Calculated properties

| crystal | method | intrinsic a-axis thermopower at 600 K [uV/K] | intrinsic a-axis thermopower at 900 K [uV/K] | Seebeck tensor component S_cc at 600 K without doping [uV/K] | Seebeck tensor component S_cc at 900 K without doping [uV/K] |
|---|---|---|---|---|---|
| WZ InP | r²SCAN+SOC | -714 | -462 | -818 | -523 |